Simulation summary

At the HSE06 level, interstitial Ga near the a-Al2O3/a-InGaZn4O7 interface (depth 0.2 Å in amorphous Al2O3 measured from interface 1, bonds to 4 O in the +3 charge state and to 3 O and 2 Zn in the +1 state) (remark: one site in one model; a metastable level; this method missed its lab check) shows an Et − Ev (+2/+1), a-InGaZn4O7 of 2.00 eV, an EC − Et (+2/+1, a-InGaZn4O7) of 0.48 eV, an Et − Ev (+2/+1), a-Al2O3 of 1.86 eV and an EC − Et (+2/+1, a-Al2O3) of 3.58 eV.
At the HISS level, interstitial O near the interface of amorphous HfO2 on amorphous InGaZn4O7 (1.6 Å into the amorphous HfO2 from interface 2, bonded to 1 O at charge +2, bonded to 1 Hf + 1 In + 2 Zn at charge -2) (remark: one site in one model; a metastable level in HSE06; the defect moves or rebonds away from this site; its depth differs with its charge; the same calculation in HSE06 missed its lab check) shows an Et − Ev (+1/-2), a-InGaZn4O7 of 2.39 eV and an Et − Ev (0/-1), a-InGaZn4O7 of 2.36 eV.